interstitial H in amorphous In-Sn-Zn oxide (In:Sn:Zn = 4:1:1), mean over O sites bonded to 3 In + 1 Sn | r2SCAN (remark: a learned potential made the glass; not checked against measurements) | energy relative to the average O site (charge +1): 0.24 eV